First-principles data

At the PBEsol level, the (001) PdNi$_{5}$ surface (P2/m, #10) (thickness t = 6.1 Å) shows a net spin moment of 0.6 μB per atom.

According to LDA, IrMn (P4/mmm, #123) has a net spin moment of 0.4 μB per atom.

At the optB88-vdW level, the (110) MnFeNi$_{2}$ surface (Pmmm, #47) (thickness t = 8.3 Å) shows a net spin moment of 2.0 μB per atom.

At the r2SCAN+rVV10 level, Fe4Ni (I4/m) shows a net spin moment of 2.4 μB per atom. Measurements on Fe0.8Ni0.2 (alloy) find a saturation moment per atom of 2.22 μB.

According to LDA, the (001) surface of KMnS2 (C2/c) (9.7 Å film) has a net spin moment of 0.6 μB per atom.

At the PBE level, a (111) film of Ni3Fe (about 10 Å thick, with Pt for the outermost Ni) (remark: doubtful) shows a net spin moment of 1.1 μB per atom.

At the PBEsol level, MnFe2Ni3 (P2/m) shows a net spin moment of 1.5 μB per atom.

According to PBEsol, the (100) surface of MnAs (Pnma) (5.4 Å film) has a net spin moment of 1.4 μB per atom.

At the PBE level, Co (Fm-3m) shows a net spin moment of 1.6 μB per atom. As measured, Co (Fm-3m) has a saturation moment per atom of 1.7 μB (close-packed cubic).

According to HSE03, La4CuPtO8 (Cmmm) has a net spin moment of 0.1 μB per atom.

According to PBEsol, the (0001) surface of LiFe6Ge4 (R-3m) (19.1 Å film) (remark: doubtful) has a net spin moment of 0.9 μB per atom.

At the LDA level, the (11-20) NiPt surface (R-3m, #166) (thickness t = 8.0 Å) shows a net spin moment of 0.5 μB per atom.

According to PBE, CoNiCu (Imm2, #44) has a net spin moment of 0.8 μB per atom.

According to PW91, the (110) MnCoNi$_{2}$B$_{2}$ surface (Fmm2, #42) (thickness t = 7.2 Å) has a net spin moment of 0.6 μB per atom.

According to PBE, CoAg (R-3m, #166) has a net spin moment of 0.9 μB per atom.

At the LDA level, the (111) surface of Be3Mn (Pm-3m) (9.3 Å film) shows a net spin moment of 0.0 μB per atom.

According to PW91, the (111) iron surface (Fm-3m, #225) (thickness t = 3.9 Å) (remark: doubtful) has a net spin moment of 0.6 μB per atom.

At the PW91 level, the (110) surface of B2 FeRh (Pm-3m) (6.3 Å film) shows a net spin moment of 2.1 μB per atom.

According to LDA, MnFeGe2 (P21) has a net spin moment of 0.8 μB per atom.

At the PBE+U level, Mn$_{2}$VPO$_{7}$ (Cm, #8) shows a net spin moment of 0.9 μB per atom.